DFT results

compound  space group  case  functional  remark  result
aragonite-type BaCO3  -  self-trapped electron  r2SCAN meta-GGA  -  self-trapping energy E_ST 1.01 eV; trap level below the conduction band edge 3.50 eV; lattice distortion energy 2.49 eV; hopping activation energy E_a 0.87 eV
Y3NiPt2Zn3  P-62m  (11-21) surface, ending in 2 Pt over 2 Y  r2SCAN meta-GGA  -  WF 3.45 eV
zinc blende InP  F-43m  Ni_{In}, optimal growth conditions for forming the defect  r²SCAN+rVV10 with HSE06 band edges  -  energy of formation for net charge 0 with the electron chemical potential at the VBM 2.05 eV; energy of formation for net charge -1 with the electron chemical potential at the VBM 2.60 eV; energy of formation for net charge -2 with the electron chemical potential at the VBM 4.04 eV; energy of formation for net charge -3 with the electron chemical potential at the VBM 6.00 eV
GeS2  I-42d  interstitial Ge, in the growth that favours it most  r²SCAN with HSE06 band edges  -  defect formation enthalpy with the Fermi energy at midgap 2.07 eV
(31-2) Ga2Zn2Cu5 surface  C2/m  Ga2Zn2Cu5-terminated, with Ga2Zn2Cu5 beneath  r2SCAN meta-GGA  -  half the trace of the surface stress tensor (tensile positive) 2.2 N/m
ZrFexCo1−xSi (x = 0.25)  Pnma  random alloy  r2SCAN meta-GGA  -  average sphere-integrated spin moment magnitude per Co atom 0.71 Bohr magnetons; average sphere-integrated spin moment magnitude per Fe atom 1.90 Bohr magnetons
(11-21) InCuPr surface  P-62m  terminated by a half layer of CuIn, with Pr beneath  r2SCAN meta-GGA  -  WF 3.57 eV
Sn2HgMgP4  I-4  V_{P}, optimal growth conditions for forming the defect  r²SCAN+rVV10 with HSE06 band edges  further charges may be stable  energy of formation for net charge 0 with the electron chemical potential at the VBM 1.48 eV; energy of formation for net charge -1 with the electron chemical potential at the VBM 2.33 eV
MgSrGe  Pnma  As_{Ge}, optimal growth conditions for forming the defect  r²SCAN with HSE06 band edges  further charges may be stable  energy of formation for net charge +1 with the electron chemical potential at the VBM 0.10 eV; energy of formation for net charge 0 with the electron chemical potential at the VBM 0.48 eV
BiGaPt2Zr2  I-42d  H_{i}, optimal growth conditions for forming the defect  r²SCAN with HSE06 band edges  -  energy of formation for net charge +1 with the electron chemical potential at the VBM 0.62 eV; energy of formation for net charge -1 with the electron chemical potential at the VBM 2.45 eV
(10-11) La2TeF4 surface  R-3m  F-terminated, with La beneath  r2SCAN meta-GGA  -  surface energy per unit area 0.56 J/m^2
BiO4I  Pca21  V_{O}, on the 4a site, fractional coordinates 0.12, 0.22, 0.39  HSE06 hybrid DFT  further charges may be stable  (2+/0) thermodynamic transition level above the valence band edge 1.56 eV; (2+/0) thermodynamic transition level below the conduction band edge 1.99 eV
Ba2DySbO6  Fm-3m  Dy vacancy  HSE06 hybrid DFT  4f levels left out  (1+/0) thermodynamic transition level above the valence band edge 1.12 eV; (1+/0) thermodynamic transition level below the conduction band edge 4.51 eV; (0/3-) thermodynamic transition level above the valence band edge 1.26 eV; (0/3-) thermodynamic transition level below the conduction band edge 4.38 eV
Cd2ZnTe3  Cc  Sm on Cd's site, site 4a at 0 0.08 0  HSE06 hybrid DFT  4f levels left out  (1+/0) thermodynamic transition level above the valence band edge 1.75 eV; (1+/0) thermodynamic transition level below the conduction band edge 0.01 eV
Eu2PdH4  Pnma  (010) surface, ending in H over Eu2PdH2  r2SCAN meta-GGA  -  change in distance of the outermost H atoms from the slab midplane on relaxation -0.02 angstrom
HfSiO4  I41/amd  (Ti_{Hf}–V_{Si}) defect complex  HSE06 hybrid DFT  the host may rearrange around Ti_Hf–v_Si(-5); Ti_Hf–v_Si(-5) may not be converged; Ti_Hf–v_Si can rearrange into a lower defect  net spin moment at charge -5 1 Bohr magnetons
ordered ZnTe0.125Se0.875  F-43m  Te_{Zn}, site multiplicity 16, Wyckoff letter e, coordinates 0.62 0.62 0.62  HSE06 hybrid DFT  further charges may be stable  ZPL of the conduction-band-to-defect transition (initial charge state +1) 1.47 eV; lattice reorganization energy λ (e⁻ capture, initial q = +1) 0.42 eV; average phonon energy ⟨ħω⟩ for electron trapping at a defect of charge +1 20 meV; classical nonradiative multiphonon (NMP) barrier for electron capture in charge state +1 0.65 eV; peak photon energy emitted if electron capture by the +1 charge state is radiative 1.05 eV; 300 K emission peak width (FWHM) for capture of a CBM electron by the +1 charge state 0.36 eV
wurtzite ZnO  P63mc  (V_{Zn}–V_{Zn}) defect complex  r2SCAN meta-GGA  v_Zn–v_Zn(-4) may not be converged  (3-/4-) thermodynamic transition level above the valence band edge 1.47 eV
(101) Ni2YSi2 surface  I4/mmm  terminated by a half layer of Y, with Ni beneath  r2SCAN meta-GGA  -  change in distance of the outermost Y atoms from the slab midplane on relaxation -0.25 angstrom
(001) InOF surface  Fddd  terminated by a half layer of F, with O beneath, from the bulk band edges  HSE06 hybrid DFT  -  conduction band minimum below the vacuum level 6.21 eV
(101) IrLa3O7 surface  Cmcm  terminated by a half layer of O, with O and O beneath  r2SCAN meta-GGA  -  change in distance of the outermost O atoms from the slab midplane on relaxation -0.20 angstrom
HfBaF6  Cmme  Ba_{i}  r²SCAN with HSE06 band edges  further charges may be stable  (2+/1+) thermodynamic transition level above the valence band edge 7.71 eV; (2+/1+) thermodynamic transition level below the conduction band edge 1.82 eV; (1+/0) thermodynamic transition level above the valence band edge 7.86 eV; (1+/0) thermodynamic transition level below the conduction band edge 1.66 eV
Al2ZnS4  Fd-3m  S_{i}  r²SCAN with HSE06 band edges  -  300 K emission peak width (FWHM) for capture of a CBM electron by the +1 charge state 0.44 eV
hexagonal tungsten bronze-type AlF3  -  Al_{i}  r²SCAN with HSE06 band edges  -  N_unpaired (q = +3) 0.00; N_unpaired (q = +1) 0.00; N_unpaired (q = 0) 1
Cs3B6H12Se4Br  P63mc  Ba_{Cs}  r²SCAN with HSE06 band edges  -  zero-phonon line energy E_ZPL for capture of a hole by the defect with charge -1 4.12 eV; lattice reorganization energy λ (h⁺ capture, initial q = -1) 0.67 eV; mean phonon energy ħω for hole capture at q = -1 97 meV; classical NMP hole-capture barrier (initial charge state -1) 4.40 eV; PL band maximum ħω_max for radiative capture of a VBM hole in charge state -1 3.45 eV; full width at half maximum of the emission band at 300 K for hole capture at charge -1 0.62 eV
In2Ag2Se3S  C2  Sr_{Ag}  HSE06 hybrid DFT  -  (1+/0) thermodynamic transition level above the valence band edge 1.15 eV; (1+/0) thermodynamic transition level below the conduction band edge 0.01 eV
Ga2CaAs2  P63/mmc  C_{As}  r²SCAN with HSE06 band edges  -  (0/1-) thermodynamic transition level above the valence band edge 0.01 eV; (0/1-) thermodynamic transition level below the conduction band edge 0.47 eV
LaBr2  P63/mmc  -  r²SCAN+rVV10  -  layer exfoliation energy 12.6 meV/Å²; E_exfol/atom 61 meV atom⁻¹; ionisation energy of the monolayer 4.44 eV; monolayer electron affinity 3.54 eV
zinc-blende BeSe  F-43m  Mg on Be's site, in the growth that favours it most  r²SCAN with HSE06 band edges  -  defect formation enthalpy with the Fermi energy at midgap 0.81 eV
Ti2O(PO4)2  P-1  (100) surface, ending in O over O  r2SCAN meta-GGA  -  filled surface-state position with respect to the VB maximum 1.09 eV; bulk CBM minus lowest unoccupied surface-state energy 0.11 eV; half the trace of the surface stress tensor (tensile positive) 0.4 N/m
ErSF  P4/nmm  neutral F vacancy, F-rich  r2SCAN meta-GGA  -  defect formation energy 6.27 eV
(001) Fe2SrAs2 surface  I4/mmm  terminated by a half layer of Sr, with As beneath  r2SCAN meta-GGA  -  WF 1.23 eV